LAK ΔSCF on r²SCAN geometries gives non-crystalline Ga-Zn oxide of metal composition Ga:Zn = 5:1 (defect-free, quenched sample 5) (remark: such values missed their lab check; a learned potential made the glass) a change in the mean binding-energy difference O 1s less Ga 2p (relative to crystalline β-Ga2O3) of -0.11 eV and a change in the mean binding-energy difference O 1s less Zn 2p (relative to crystalline ZnO) of 0.04 eV. HSE06-D3(BJ) on r²SCAN+rVV10 geometries predicts that a bilayer of PtSSe (Se-Pt-S from the bottom) on PtS$_{2}$ in AbC CaB stacking (sites lettered from the bottom, anions in capitals, strained to a common lattice) (remark: not checked against measurements; sensitive to the layer spacing, which this method didn't relax) has an energy relative to AbC AbC stacking of 177.63 meV per unit cell. r²SCAN (VASP) predicts that substitutional Pt solute on the Au site at a coherent (111) twin boundary in gold (Fm-3m) (relative to its site in the bulk) (remark: not checked against measurements) has a site energy (0.0 Å from the fault's middle, in hexagonal stacking) of 0.037 eV, a site energy (2.4 Å from the fault's middle, in cubic stacking) of 0.023 eV and a site energy (4.8 Å from the fault's middle, in cubic stacking) of 0.004 eV. CCSD(T)//ωB97X-D3(BJ) predicts that the bimolecular gas-phase addition step H$_{2}$S + WO$_{2}$Cl$_{2}$ → WO(OH)(SH)Cl$_{2}$ (remark: not checked against measurements) has a reaction enthalpy at 298 K of -2.2 kJ/mol. RPBE ΔSCF on r²SCAN+rVV10 geometries predicts that a C atom (bonded to 2 H, N and C; one of 4 alike) of intact adsorbed Hf(NEtMe)4 on pristine aluminum (111) substrate (coverage 0.69 per nm²) (remark: not checked against measurements) has a core-level C 1s binding-energy shift (relative to C bonded to 2 H, N and C in gaseous Hf(NEtMe)4, after adding the adsorbate-free surface's work function) of -0.76 eV. rev-vdW-DF2 predicts that the surface reaction O$_{2}$(ad) → 2 O(ad) on Ir(111) with coadsorbed acetylacetonate (acac) at 3.1 nm⁻² (1.61 nm² cell, acac: acetylacetonate) (remark: this method missed its lab check on clean surfaces' barriers; the layer rearranges into a lower form than its reference; an adsorbed state may be short-lived; the layer has a lower arrangement that the search missed; counts from the reactant's rearranged layer; the search may have missed a lower arrangement of the layer) has an activation barrier from the adsorbed reactant of 0.05 eV. r²SCAN+rVV10 predicts that a single Mg adatom on clean TiN(100) (remark: this method missed its lab check on metal adatoms; the program warned about an electronic state) has an adsorption energy from the free atom (negative if bound) of -0.831 eV. BEEF-vdW + harmonic transition-state theory on rescaled rev-vdW-DF2 geometries and vibrations predicts that N penetration into MnP-type RhSi through its Si-terminated (011) surface (axes b < a < c, the most weakly bound atom of an adsorbed layer of 5.1 N atoms/nm² (4 per cell), with the others left on the surface, from its most stable site on the surface to that up to 2.15 Å deep) (remark: not checked against measurements; metastable, as a structure with another adatom moved lies lower; the saddle leads to a state with another adatom moved) has a log10 of the rate constant in s⁻¹ (200 °C) of -4.2, a log10 of the rate constant in s⁻¹ (300 °C) of -1.2 and a log10 of the rate constant in s⁻¹ (400 °C) of 0.9.